Q: What does PBE give for an isolated sheet of ordered AlSe0.75S0.25?
A: The EA is 3.9 eV.

Q: What does revPBE give for AgInSn (space group Cm) ((010) biaxial strain, ε = -2%)?
A: The DOS within ~0.2 eV of EF is 0.415 states/eV per atom.

Measurements on unstrained HfS2 (CdI2 type, P-3m1) find a static permittivity of 23.1 (in the basal plane, 298 K, from oscillator fit to reflectance, infrared reflectance).
Q: What does PBE+D3(BJ) give for 1T-HfS2 (space group P-3m1) ((0001) biaxial strain, ε = +0.8%)?
A: The low-frequency dielectric constant is 30.

Task: estimate the PW91 result for WPt3 (space group I4/mmm) (ε_biax = -2.25% in the (001) plane, all other strains zero).
Answer: DOS within ~0.2 eV of EF 0.641 states/eV per atom and mean Fermi velocity ⟨vF⟩ 4.711 10⁵ m/s